- rock-salt cesium chloride (Fm-3m), sulfur on the chlorine site, 1/16 substitution: PBE lattice parameter a 7.083 Å, average distance from the impurity site to the 6 nearest atoms 3.572 Å, volume change per atom 0.310 %
- RbBiF4 (R-3m): PBEsol lattice parameter a 4.160 Å, unit cell dimension c 21.81 Å, crystallographic density D_x 5.644 g/cc, mean NN distance 2.394 Å, average distance between Rb and its 6 nearest neighbours 2.782 Å; vs observed: RbBiF4 (Fm-3m): density = 6.3 g/cm³
- PtPdSi2 (P21/m), cadmium on the palladium site, at a (010) biaxial strain of -3% (ordered structure's axes), site fraction 1/8: PBEsol lattice parameter a 5.376 Å, b 3.737 Å, unit cell dimension c 5.799 Å, average distance from the impurity site to the 10 nearest atoms 2.697 Å, volume change per atom 1.399 %
- ordered Sn1.5Ge1.5N4 (R3), carbon on the nitrogen site (next to 3 Sn), 1/16 substitution: PBEsol lattice parameter a 10.16 Å, unit cell dimension c 6.216 Å, average distance from the impurity site to the 3 nearest atoms 2.031 Å, volume change per atom 1.637 %
- tetragonal PbTiO3 (P4mm), Bi substituting for Pb, 12.5% Bi: PBEsol lattice parameter a 3.895 Å, unit cell dimension c 4.125 Å, average distance from the impurity site to the 8 nearest atoms 2.546 Å, volume change per atom -0.565 %
- MgCd5Se3Te3 (P3m1), sulfur on the tellurium site (next to 3 Cd and 1 Mg), 1/9 substitution: PBEsol lattice parameter a 4.415 Å, unit cell dimension c 21.60 Å, average distance from the impurity site to the 4 nearest atoms 2.526 Å, volume change per atom -1.914 %
- ordered Ga0.5Al0.5P (P3m1): LDA lattice parameter a 3.821 Å, unit cell dimension c 18.89 Å
- Ta3W4Mo (Pmm2): PBEsol lattice parameter a 5.109 Å, b 5.130 Å, unit cell dimension c 5.073 Å
- Sr5CdO6 (Pmmm): PBEsol lattice parameter a 3.582 Å, b 5.085 Å, unit cell dimension c 10.68 Å, crystallographic density D_x 5.519 g/cc, mean NN distance 2.499 Å, average distance between Sr and its 6 nearest neighbours 2.542 Å
- Ga3As2P (I-4m2), germanium on the arsenic site, 1/10 substitution: r²SCAN lattice parameter a 3.962 Å, unit cell dimension c 16.75 Å, average distance from the impurity site to the 4 nearest atoms 2.409 Å, volume change per atom 0.130 %
- ordered Zr0.5Ti0.5O2 (C2/m), antimony on the titanium site, 1/6 substitution: PBEsol lattice parameter a 10.92 Å, b 3.906 Å, unit cell dimension c 7.820 Å, average distance from the impurity site to the 6 nearest atoms 2.010 Å, volume change per atom 1.734 %
- Au (Fm-3m), Zn substituting for Au, 1 in 27: PBEsol lattice parameter a 4.095 Å, average distance from the impurity site to the 12 nearest atoms 2.862 Å, volume change per atom -0.643 %
- SrSi2 (P4132), Al substituting for Si, 1 in 16: r²SCAN lattice parameter a 6.564 Å, average distance from the impurity site to the 3 nearest atoms 2.458 Å, volume change per atom 0.930 %
- ferric iodide (FeI3) (P-31m): rev-vdW-DF2 lattice parameter a 6.810 Å, unit cell dimension c 6.233 Å
- CuSb2GaSe5 (P3m1): PBE+D3(BJ) lattice parameter a 3.894 Å, unit cell dimension c 15.30 Å, crystallographic density D_x 6.380 g/cc, mean NN distance 2.694 Å, mean layer spacing 15.30 Å
- ordered HfS1.5Se0.5 (P3m1): r2SCAN+D3(BJ) lattice parameter a 3.660 Å, unit cell dimension c 11.92 Å
- scandium niobate (ScNbO4) (Cmmm): PBEsol lattice parameter a 6.647 Å, b 6.834 Å, unit cell dimension c 3.110 Å, crystallographic density D_x 4.745 g/cc, mean NN distance 1.992 Å, average distance between Nb and its 6 nearest neighbours 1.992 Å
- ordered Sn0.5Ge0.5S (Pmn21): rev-vdW-DF2 lattice parameter a 3.852 Å, b 10.93 Å, unit cell dimension c 4.321 Å
- Si2CGe (P-4m2): r²SCAN lattice parameter a 3.457 Å, unit cell dimension c 5.047 Å
- VS2O8 (R3), F substituting for O (site 8 of 8), 1 in 24: r²SCAN lattice parameter a 8.284 Å, unit cell dimension c 22.25 Å, avg. dopant–NN distance 1.668 Å, volume change per atom 2.171 %
- NbWS4 (P-6m2), V substituting for Nb, 1 in 4: PBE+D3(BJ) lattice parameter a 3.206 Å, unit cell dimension c 11.96 Å, average distance from the impurity site to the 6 nearest atoms 2.378 Å, volume change per atom -1.306 %
- L11 CoPt, zinc on the cobalt site, 12.5% Zn substitution: PBEsol lattice parameter a 2.675 Å, unit cell dimension c 12.76 Å, average distance from the impurity site to the 12 nearest atoms 2.662 Å, volume change per atom 0.883 %
- Ni3AgCu2Sn2 (Cmmm), zinc on the copper site (next to 8 Ni and 4 Sn), 12.5% Zn substitution: PBE lattice parameter a 8.147 Å, b 14.17 Å, unit cell dimension c 4.044 Å, average distance from the impurity site to the 12 nearest atoms 2.712 Å, volume change per atom 0.743 %
- ordered In0.5Ga0.5As0.5Sb0.5 (P3m1): PBE lattice parameter a 4.366 Å, unit cell dimension c 7.245 Å, crystallographic density D_x 5.292 g/cc, mean NN distance 2.652 Å, smallest interatomic separation 2.622 Å